First-principles data

reaction of MoCl4 gas with 2 HCOOH gas to form solid molybdenum, 2 CO2(g) and 4 HCl(g) / ωB97M(2) with measured sublimation enthalpies (remark: the same calculation in ωB97M-V missed its lab check) / reaction enthalpy at 298 K: -0.65 eV
sublimation 1/2 Ga2(dmae)2(Me)4(s) → GaC6H16NO(g), molecular crystal, space group Pna21, hypothetical packing copied from the In analogue / rev-vdW-DF2 (remark: this method missed its lab check on differences between like compounds) / change in zero-point energy on sublimation: -3.4 kJ/mol
non-crystalline In–Ga–Zn oxide with [In]:[Ga]:[Zn] = 2:1:3, In atom (neighbours O at 2.03, 2.10, 2.30 and 2.44 Å; nearest metal In at 2.99 Å; 1.72 Å from the defect) with the most spin in its sphere at an O vacancy holding one H (charge 0; as H on metal; the missing O was bonded to 2 In, 1 Ga and 1 Zn; nearest metals In at 1.7 Å, In at 1.8 Å, Ga at 2.5 Å, Zn at 2.6 Å and Zn at 3.2 Å) / LAK on r²SCAN geometries (remark: a learned potential made the glass; this form is never the stable one in HSE06) / net s spin on the atom (in its PAW sphere): 0.075 electrons / net p spin on the atom (in its PAW sphere): 0.097 electrons / net d spin on the atom (in its PAW sphere): 0.010 electrons
amorphous In-Ga-Zn oxide (In:Ga:Zn = 2:1:2), In atom (neighbours O at 2.06, 2.15, 2.19, 2.19, 2.33 and 2.60 Å; nearest metal Ga at 3.02 Å; 4.52 Å from the defect) at an O vacancy (charge +1; the missing O was bonded to 3 In and 1 Ga; nearest metals Ga at 1.8 Å, In at 2.4 Å, In at 2.4 Å, In at 2.5 Å and Ga at 3.6 Å) / LAK on r²SCAN geometries (remark: not checked against measurements; a learned potential made the glass; the isotropic part lacks core polarization; this form is never the stable one in HSE06) / isotropic ¹¹⁵In hyperfine coupling: 82.0 MHz / principal ¹¹⁵In hyperfine value (smallest in size): 80.0 MHz / principal ¹¹⁵In hyperfine value (middle in size): 81.0 MHz / principal ¹¹⁵In hyperfine value (largest in size): 83.0 MHz
atomic oxygen on the bare Ru(0001) surface, surface coverage 0.99 /nm² / RPA@PBEsol//r²SCAN+rVV10 / adsorption energy (negative if bound): -5.26 eV
baddeleyite-type HfO2, Sn incorporated on the Hf sublattice adjacent to an O-site vacancy, 3-coordinate O site, mean O–Hf bond length 2.08 Å, spin-only moments 0 μB (charge +2) and 1 μB (charge +1), charge +1 in a higher-lying local minimum / DD-r²SCAN (remark: one charge is never the lowest (negative U)) / mass-weighted displacement ΔQ between the charge states (+2/+1): 4.01 amu^½ Å / largest displacement of an atom between the charge states (+2/+1): 0.45 Å
the reaction Ti(C2H5)I3* → TiI3* + C2H5* on Al-terminated γ-TiAl(110) / r²SCAN+rVV10//rev-vdW-DF2 (remark: the same calculation in rev-vdW-DF2 missed its lab check; the energy of spin polarization is rev-vdW-DF2's; the slab's lower magnetic state isn't used) / activation barrier from the adsorbed reactant: 0.51 eV
dipolar dissociation (DD) channel e⁻ + SbCl3(PH3) → Cl⁻ + [SbCl2(PH3)]⁺ + e⁻ (gas phase) / B2GP-PLYP-D3(BJ)//ωB97X-D3(BJ) (remark: not checked against measurements) / thermochemical threshold energy at 0 K: 6.56 eV
aqueous cleavage of the In-O bond of In(OH)2(H2O)-OGa(OH)2(H2O) (a cluster model of an oxide of In, Ga, Zn or Sn, such as IGZO or ITO) by HF, 3 additional explicit water molecules, 1 M etchant, pathway in which the metal first binds the incoming group / r²SCAN-D4/SMD//B3LYP-D4 (remark: this method missed its lab check; the metal has fewer neighbors than in many solids, so may react far more easily than its film; the metal may hold too few waters; ωB97M-V's barriers on metals are below measured ones; forms with a further bridge, which can be much lower, were left out) / Gibbs energy barrier at 25 °C (largest rise from the reactants or any minimum reached first): 38.4 kJ/mol / log10 of the Eyring rate per bond in s⁻¹ (25 °C, 1 mol/L of etchant): 6.1
monoclinic ZrO2(010) sandwiched between TiN(001) electrodes with an excess of 5.5 O atoms/nm², N atom (bonded to 6 Ti at 2.10 to 2.20 Å; 2.9 Å from the defect's centre; 4.3 Å into the electrode from the electrode's outer plane) at O on N's site (4.3 Å into the electrode from the electrode's outer plane) in a stack / r2SCAN meta-GGA (remark: one small model of the interface) / Bader charge of N (ground state): -1.83 e
InGaZnO4 (P2/m), vacancy of Ga next to interstitial H, Ga and Zn ordered in rows, charge -1, spin 1/2, about C1 symmetry, nucleus: O with 1 Ga at 1.89 Å and 1 Zn at 2.00 Å, with the most spin / r²SCAN on HSE06 geometries (remark: this charge is never the stable one; in a test radical the isotropic part was over 25% off the all-electron value) / isotropic ¹⁷O hyperfine coupling a: -81.6 MHz / axial ¹⁷O hyperfine coupling b (A∥ = a + 2b): -99.9 MHz
Al-doped 4H-SiC (P6₃mc, 3.0×10²¹ cm⁻³, 6.25% of Si sites substituted), ordered array of neutral impurities on hexagonal (h) sites, 4 nearest-neighbor C, pure host's r2SCAN lattice, local symmetry 3m, spin-orbit coupling neglected / HSE06 on r²SCAN geometries (remark: not checked against measurements; another form is close in energy, and other methods may prefer it) / Fermi level below the valence band edge (undoped host with as many holes in jellium): 0.387 eV
Au (No. 225), Mn at a substitutional site / r2SCAN meta-GGA / relaxation volume (216-site supercell): -1.9 Å³ / distance from the defect atom to the nearest Au atom: 2.88 Å / Bader charge of the Mn defect atom: 1.12 e / local magnetic moment of the Mn defect atom along the cell's: 4.34 μB
gas-phase dissociative electron attachment e⁻ + AlMe2(NSi2H6) → AlMe2 + NSi2H6⁻ / r²SCAN-D4//ωB97X-D3(BJ) (remark: not checked against measurements) / thermochemical threshold energy at 0 K: 1.81 eV
hydrogen-covered (0001) face of 4H-SiC with bilayer-high surface steps, reaction SiHCl(g) + H* → SiH2Cl* (insertion in a surface bond) at a surface C atom at a step's edge, 2.62 nm² surface cell / rev-vdW-DF2//r²SCAN+rVV10 (remark: not checked against measurements) / activation barrier (from the adsorbed state): 1.48 eV / transition-state energy (relative to the separated reactants): 0.86 eV / reverse barrier: 2.56 eV
Si-Si bond scission by HF2⁻(aq) in Si(OSiH3)3-SiH3 (a molecular model of Si under native oxide), 3 added explicit waters, c(etchant) = 1 mol/L, along the associative path / PBE0-D3(BJ)/SMD//B3LYP-D4 (remark: this method missed its lab check) / Gibbs energy of the reactant complex relative to the separated reactants (25 °C): 36.0 kJ/mol / Gibbs energy of the first transition state relative to the separated reactants (Si-F forms, 25 °C): 55.7 kJ/mol / Gibbs energy of the first intermediate relative to the separated reactants (adduct, 25 °C): 43.4 kJ/mol / Gibbs energy of the second transition state relative to the separated reactants (Si-Si breaks, 25 °C): 82.8 kJ/mol / Gibbs energy of the second intermediate relative to the separated reactants (with the bond broken and a new group on the center, 25 °C): 60.0 kJ/mol / Gibbs energy of the third transition state relative to the separated reactants (2 H transfers, 25 °C): 62.0 kJ/mol